Computed values

r2SCAN+D3(BJ) run on C2H2N4O12 [P21/c, #14], -2.4% isotropic strain within the (010) plane finished: harmonic mean of the directional hole effective masses = 3.224 mₑ, strain-induced change in total energy = 0.958 meV atom⁻¹, mean biaxial stress (tension positive) = -0.620 GPa
optB88-vdW run on CdPb4S2Se3 [R-3m, #166] finished: harmonic mean of the directional hole effective masses = 0.220 mₑ
HISS run on CSe2 [P42/mnm, #136], external pressure of 1 GPa (remark: doubtful) finished: harmonic mean of the directional hole effective masses = 0.702 mₑ
LDA run on CHN5O3 [Cc, #9], uniaxial [001] strain of -2.4%, laterally clamped finished: harmonic mean of the directional hole effective masses = 4.019 mₑ
WC+SOC run on Ag2CaS2 [P-3m1, #164] finished: harmonic mean of the directional hole effective masses = 0.343 mₑ
TASK run on CAuClSe [Cmcm, #63], -1% isotropic strain within the (010) plane finished: harmonic mean of the directional hole effective masses = 1.310 mₑ
r2SCAN+D3(BJ) run on Al4Ga4Te3SeS4 [P3m1, #156] (remark: doubtful) finished: harmonic mean of the directional hole effective masses = 0.282 mₑ
MS2 run on Ta2MoO8 [Cmm2] finished: harmonic mean of the directional hole effective masses = 2.382 mₑ
r²SCAN run on HfY2O5 [Cmcm, #63], -1.2% isotropic strain within the (001) plane finished: harmonic mean of the directional hole effective masses = 1.682 mₑ, strain-induced change in total energy = 4.730 meV atom⁻¹, mean biaxial stress (tension positive) = -3.929 GPa
LAK run on Cd2Pb3Se5 [R-3m, #166] finished: harmonic mean of the directional hole effective masses = 0.318 mₑ
r²SCAN run on Sc2Ga4AlInO12 [C2], +2% uniaxial strain along [100] (remark: doubtful) finished: harmonic mean of the directional hole effective masses = 2.345 mₑ
SCAN+rVV10 run on In2PAs [R-3m, #166] finished: harmonic mean of the directional hole effective masses = 0.091 mₑ
TASK run on Zn2PbSrCl8 [I-4, #82] finished: harmonic mean of the directional hole effective masses = 1.401 mₑ, optical transition energy (median) = 11.27 eV
GGA-PBEsol run on K2Sb2TeSe3 [P1, #1] finished: harmonic mean of the directional hole effective masses = 1.132 mₑ
SOGGA run on Na2SrSiTe4 [I222, #23] finished: harmonic mean of the directional hole effective masses = 0.662 mₑ
r²SCAN run on K2CsAsO4 [I-42m, #121], uniaxial [110] strain of +0.5% (remark: doubtful) finished: harmonic mean of the directional hole effective masses = 3.660 mₑ